First-principles data

Calculations on CaTiIrGa [#216] with HLE16 yield a birefringence (extraordinary less ordinary index) of 0.000. With PBEsol, we obtain for Na3VTe4 [P-43m] a birefringence (extraordinary less ordinary index) of 0.000. With PBEsol, we obtain for Ba2MgSeO6 [#225] a birefringence (extraordinary less ordinary index) of 0.000 and an onset of strong absorption (10 per μm) of 5.488 eV. With r2SCAN, we obtain for yttrium oxytelluride (Y2O2Te) [#139] (remark: doubtful: two programs disagree under PBEsol) a birefringence (extraordinary less ordinary index) of -0.299. Calculations on cubic cadmium sulphide [#216] with PBEsol yield a birefringence (extraordinary less ordinary index) of 0.000. As measured, CdS (P63mc) has a size of the birefringence of 0.03 (single crystal).